Task: estimate the MGGAC result for BaAgPO<sub>4</sub> in I-4.
Answer: conduction-band effective mass 0.58 m_e

Task: estimate the r2SCAN+D3(BJ) result for Hf<sub>2</sub>NbS<sub>3</sub>Te<sub>3</sub> in P3m1 ((0001) biaxial strain, ε<sub>∥</sub> = -3%, ε<sub>⊥</sub> = 0).
Answer: DOS near E<sub>F</sub> (about ±0.2 eV) 0.469 states/eV per atom and average in-plane stress (σ<sub>xx</sub> + σ<sub>yy</sub>)/2 (tensile > 0) -4.258 GPa

Task: estimate the r2SCAN result for Sc<sub>4</sub>Ni in I4/m.
Answer: ρ 3.735 g/cm3, average nearest-neighbor distance ⟨d<sub>NN</sub>⟩ 2.727 Å, cell parameter a 8.046 Å, unit-cell parameter c 3.276 Å and average distance from the Ni site to its 8 nearest neighbors 2.727 Å

Task: estimate the PBEsol result for Ag<sub>4</sub>Al<sub>3</sub> in I4mm.
Answer: ΔE<sub>f</sub> -0.03 eV/atom

Q: What does r2SCAN give for Hf<sub>2</sub>FeNi<sub>9</sub> in P4/mmm?
A: The net magnetic moment μ is 0.45 μB per atom.

Q: What does r2SCAN give for Rh3Pt4 in Immm (-1.2% uniaxial strain along [001])?
A: The cell volume per atom is 14.6 Å³ per atom.

Q: What does WC give for GeS<sub>2</sub> (germanium disulfide) in P3<sub>1</sub>21?
A: The orientationally averaged effective hole mass (harmonic average) is 0.880 m_e, the elastic stiffness constant C<sub>11</sub> is 33.19 GPa, the elastic stiffness constant C<sub>12</sub> is 28.11 GPa, the elastic stiffness constant C<sub>13</sub> is 7.97 GPa and the elastic stiffness constant C<sub>33</sub> is 98.18 GPa.

Task: estimate the MACE-MPA-0 (machine-learned potential) result for Fe6AlSnC2 in Fm-3m.
Answer: shear modulus (VRH average) 109.4 GPa, aggregate Young's modulus Y (VRH) 277.9 GPa, elastic stiffness constant C<sub>11</sub> 374.3 GPa, elastic stiffness constant C<sub>12</sub> 114.8 GPa, elastic stiffness constant C<sub>44</sub> 97.62 GPa and ν<sub>VRH</sub> 0.270